Calculated properties

TiCl3, Fe substituting for Ti in a sheet, 1 in 8 / PBE / a 6.113 angstrom / thickness excluding van der Waals radii 2.822 angstrom / mean distance between the dopant and its 6 nearest neighbours 2.452 angstrom / change in the in-plane area per atom 0.783 %
Sn<sub>3</sub>S<sub>4</sub>Se<sub>2</sub> [P-3m1, #164], I replacing Se (ISe), 12.5% I / PBE+D3(BJ) / a 3.737 angstrom / unit-cell edge length c 17.95 angstrom / mean distance between the dopant and its 3 nearest neighbours 3.035 angstrom / relative variation of the volume per atom 2.571 %
ordered Mg<sub>0.4</sub>Zn<sub>0.6</sub>Se<sub>0.2</sub>Te<sub>0.8</sub> [Cm, #8], neutral vacant Mg site (VMg) (next to 4 Te), 30-atom cell, from the pure elements / r2SCAN+D3(BJ) (remark: doubtful: it includes the strain energy of another functional's geometry) / E<sub>form</sub> 4.07 eV
CdHg5Zn2S4Se4 [Amm2] / Stillinger-Weber (force field) / speed of sound (shear waves, polycrystal) 1.920 km s⁻¹ / elastic Debye temperature θ<sub>D</sub> 218.6 K
PtCoO2 [R-3m], (11-20) surface, 5.6 Å film / PBEsol / surface energy σ 1.88 J/m^2
ordered In<sub>0.4</sub>Ga<sub>0.4</sub>Al<sub>0.2</sub>As [R3m, #160] / optB86b-vdW / calculated energy gap between occupied and unoccupied states 0.000 eV
Hg<sub>2</sub>ZnTe<sub>3</sub> [P1, #1], As replacing Te (AsTe) (site 5 of 6), 1 in 12 / r2SCAN / a 4.475 angstrom / cell parameter along the b axis 7.783 angstrom / unit-cell edge length c 11.94 angstrom / mean distance between the dopant and its 4 nearest neighbours 2.535 angstrom / relative variation of the volume per atom -2.358 %
TiGeO<sub>4</sub> [P-42<sub>1</sub>m, #113], neutral vacant Ge site (VGe), 24-atom cell / r2SCAN / total spin moment m<sub>s</sub> of the cell 4 μB / largest on-site spin moment 0.850 μB
TiMoAl<sub>10</sub> [P312, #149], neutral Ti on the Al site (TiAl) (site 4 of 5), 36-atom cell / SCAN / DOS near E<sub>F</sub> (about ±0.4 eV) 0.445 states/eV per atom
ordered W<sub>0.75</sub>Mo<sub>0.25</sub>Se<sub>2</sub> [Pmm2, #25] / HSE06@PBE / calculated largest energy gap near the Fermi level 1.377 eV / calculated energy gap between occupied and unoccupied states 1.377 eV
InGa<sub>4</sub>AlP<sub>6</sub> [P3m1, #156], neutral vacant P site (VP) (site 1 of 6), 36-atom cell / PBE / average nearest-neighbor outward relaxation at the defect site -0.272 angstrom / maximum host-atom displacement 0.365 angstrom
(0 1 0) MnCoP surface [Pnma, #62], 6.9 Å film / PBE / total magnetic moment per atom 1.00 μB/atom
α-lithium oxide / SCAN / calculated smallest valence-to-conduction band gap at the same k-point 5.871 eV
ordered W<sub>0.75</sub>Mo<sub>0.25</sub>Si<sub>2</sub> [P2/m, #10], neutral W on the Si site (WSi) (site 3 of 4), 24-atom cell / PBEsol / DOS near E<sub>F</sub> (about ±0.4 eV) 0.334 states/eV per atom
SrRuO<sub>3</sub> (SRO) [Cmcm, #63] / LDA / DOS near E<sub>F</sub> (about ±0.4 eV) 0.624 states/eV per atom
TiO (titanium monoxide), thin film exposing the (10-11) face, about 7 Å thick / AM05 / DOS near E<sub>F</sub> (about ±0.2 eV) 0.533 states/eV per atom